Within r2SCAN+rVV10 shifted to the HSE06 gap, C17H16ClN2O2P [P-1, no. 2] is found to have a long-wavelength refractive index of 1.77, an optical dielectric constant of 3.14, a n(589 nm) of 1.82, a long-wavelength Δn of 0.241, a birefringence Δn at 589 nm of 0.267 and an Abbe coefficient of 21.
Ba2PtSn2 [C2/m, no. 12] was studied in r2SCAN meta-GGA, where its ε′(633 nm) equals 3.5 and its imaginary part of the relative permittivity at 633 nm equals 11.
Na4TbY3S8 [R-3m, no. 166] was studied in r2SCAN meta-GGA, where its in-plane (ab) hole effective mass equals 0.91 mₑ and its c-axis hole mass mh,c equals 2.1 mₑ.
Within r2SCAN meta-GGA, In4Sn3O12 [P1, no. 1] is found to have a 11 component of the elastic stiffness tensor in Voigt notation of 245 GPa, a 12 component of the elastic stiffness tensor in Voigt notation of 152 GPa, a 13 component of the elastic stiffness tensor in Voigt notation of 144 GPa, a 22 component of the elastic stiffness tensor in Voigt notation of 254 GPa, a 23 component of the elastic stiffness tensor in Voigt notation of 140 GPa and a 33 component of the elastic stiffness tensor in Voigt notation of 275 GPa.
Within r2SCAN meta-GGA, Tl3PbCu2F9 [C2/m, no. 12] is found to have a cell volume per atom of 16.2 Å³ per atom.
Within r2SCAN meta-GGA, Mg2MnPt9 [P4/mmm, no. 123] is found to have a Bader volume averaged over Mg sites of 4.9 Å^3, a Bader volume averaged over Mn sites of 9.5 Å^3 and a Bader volume averaged over Pt sites of 18.0 Å^3.
Within r2SCAN+rVV10, RbSeH [P2_1/m, no. 11] is found to have a formation enthalpy of -0.83 eV/atom.
Within r2SCAN+rVV10, Ba2HgBi2 [Cmc2_1, no. 36] is found to have a color coordinate L* of 74, a CIE a* of -2, a CIE b* of 1 and a C*ab of 2.
Ca2PtO4 [Pbca, no. 61] was studied in r2SCAN meta-GGA, where its cohesive energy with SOC equals 5.14 eV/atom.
Rh2Pt3Cu [P4/mmm, no. 123] was studied in r2SCAN meta-GGA, where its Rh 4d projected DOS at the Fermi level (states/eV per Rh atom) equals 1.55, its Pt 5d projected DOS at the Fermi level (states/eV per Pt atom) equals 0.98 and its Cu 3d projected DOS at the Fermi level (states/eV per Cu atom) equals 0.33.
Sr2AuIn8 [P4/mmm, no. 123] was studied in r2SCAN meta-GGA, where its color coordinate L* equals 90, its CIE a* equals 0.00, its CIE b* equals 2 and its C*ab equals 2.
K2PbZnCl6 [R-3, no. 148] was studied in r2SCAN+rVV10 shifted to the HSE06 gap, where its refractive index at 589 nm (E ⊥ c) equals 1.91 and its refractive index for 589 nm light polarised parallel to the c-axis equals 1.86.
La2AuZn4Si3 [P-4m2, no. 115] was studied in r2SCAN meta-GGA, where its average imaginary part of the interband relative permittivity (800–2500 nm) equals 32.
AgSn2TeS3 [R-3m, no. 166] was studied in r2SCAN+rVV10 shifted to the HSE06 gap, where its theoretical optical absorption onset relative to Eg equals 0.84 eV, its photon energy at which the direct absorption coefficient reaches 10 μm⁻¹ equals 1.98 eV, its optical absorption coefficient for vertical transitions at a wavelength of 589 nm equals 13 per μm and its photovoltaic efficiency limit of a 0.5 μm film from direct optical transitions equals 7.5 %.
Within r2SCAN+SOC, ReTeS [F-43m, no. 216] is found to have a spin-orbit splitting energy Δ0 of the valence band of 0.46 eV, a valence-band spin splitting of 3 meV, a conduction-band spin splitting of 0.00 meV and a conduction-band spin-splitting coefficient α of 0.17 eV Å.
La2CoGaO6 [R-3, no. 148] was studied in r2SCAN+U, where its 15 component of the elastic stiffness tensor in Voigt notation equals 14.6 GPa.